With PBE0-D3(BJ)//ωB97X-D3(BJ), we obtain for the gas-phase oxidative addition Rh(C2H4)2(acac) + GeH4 → RhH(C2H4)2(GeH3)(acac) (acac: acetylacetonate) (remark: the same calculation in ωB97M-V missed its lab check on transition metals' reaction enthalpies; a species has a lower, rearranged form) an enthalpy of reaction at 298 K of 1.9 kJ mol⁻¹.

With r²SCAN-D4//ωB97X-D3(BJ), we obtain for the gas-phase abstraction Ni(Me-amd)2 + CH3 → Ni(CH3NC(CH2)NCH3)(Me-amd) + CH4 (Me-amd: N,N'-dimethylacetamidinate) (remark: the same calculation in ωB97M-V missed its lab check on transition metals' reaction enthalpies) an enthalpy of reaction at 298 K of -47.9 kJ mol⁻¹.

With ωB97M-V//ωB97X-D3(BJ), we obtain for the gas-phase oxidative addition of HBr to W(CO)5 to form WHBr(CO)5 (remark: this method missed its lab check on transition metals' reaction enthalpies; the path may end in a higher isomer of the product) an enthalpy of reaction at 298 K of -140.5 kJ mol⁻¹, a Gibbs free energy of reaction at 100 °C and 1 bar of -89.0 kJ mol⁻¹, a Gibbs free energy of reaction at 200 °C and 1 bar of -74.8 kJ mol⁻¹, a Gibbs free energy of reaction at 300 °C and 1 bar of -60.6 kJ mol⁻¹ and a Gibbs free energy of reaction at 400 °C and 1 bar of -46.6 kJ mol⁻¹.

With r²SCAN-D4//ωB97X-D3(BJ), we obtain for the gas-phase oxidative addition of SiH2Cl2 to Pt(CH3)2(CO) to form PtH(SiHCl2)(CH3)2(CO) (remark: the same calculation in ωB97M-V missed its lab check on transition metals' reaction enthalpies; the bond is only partly broken in the product) an enthalpy of reaction at 298 K of -91.7 kJ mol⁻¹.

Calculations on the gas-phase silylation Cu(dmap)2 + SiH2Cl2 → Cu(SiHCl2)(dmap) + Hdmap (Hdmap: 1-dimethylamino-2-propanol, dmap: 1-dimethylamino-2-propoxide) with r²SCAN-D4//ωB97X-D3(BJ) (remark: not checked against measurements) yield an enthalpy of reaction at 298 K of 84.4 kJ mol⁻¹.

Calculations on the gas-phase ligand exchange MoCp2Cl2 + SiH3N(CH3)2 → Mo(N(CH3)2)Cp2Cl + SiH3Cl with r²SCAN-D4//ωB97X-D3(BJ) (remark: not checked against measurements) yield an enthalpy of reaction at 298 K of 45.7 kJ mol⁻¹.

With PW6B95-D3(BJ)//ωB97X-D3(BJ) (ωB97X-V for some structures), we obtain for the gas-phase oxidative addition Ru(cymene) + HF → RuH(cymene)F (cymene: p-cymene) (remark: the same calculation in ωB97M-V missed its lab check on transition metals' reaction enthalpies) an enthalpy of reaction at 298 K of -171.7 kJ mol⁻¹.

With r²SCAN-D4//ωB97X-D3(BJ), we obtain for the gas-phase protolysis YCp3 + HI → YCp2I + CpH (remark: the same calculation in ωB97M-V missed its lab check on transition metals' reaction enthalpies) an enthalpy of reaction at 298 K of -48.3 kJ mol⁻¹.

With PBE0-D3(BJ)//ωB97X-D3(BJ), we obtain for the gas-phase protolysis Co(EtCp)2 + HCOOH → Co(EtCp)(HCOO) + EtCpH (EtCpH: 1-ethylcyclopentadiene) (remark: the same calculation in ωB97M-V missed its lab check on transition metals' reaction enthalpies; a ground state's spin is unsure) an enthalpy of reaction at 298 K of 19.5 kJ mol⁻¹.

With CCSD(T)//ωB97X-D3(BJ), we obtain for the gas-phase reaction HfCl3F + HF → HfCl2F2 + HCl (remark: the same calculation in ωB97M-V missed its lab check on transition metals' reaction enthalpies) an enthalpy of reaction at 298 K of -21.2 kJ mol⁻¹.

With PBE0-D3(BJ)//ωB97X-D3(BJ), we obtain for the gas-phase addition Mo((CH3)3CN)2Cl2 + SiH4 → MoH(SiH3NC(CH3)3)((CH3)3CN)Cl2 (remark: not checked against measurements) an enthalpy of reaction at 298 K of -20.3 kJ mol⁻¹.

With CCSD(T)//ωB97X-D3(BJ), we obtain for the gas-phase reaction between CrO2Cl2 and CH3 yielding CrO2Cl and CH3Cl by abstraction (remark: the same calculation in ωB97M-V missed its lab check on transition metals' reaction enthalpies; a large T1 diagnostic) an enthalpy of reaction at 298 K of -57.2 kJ mol⁻¹.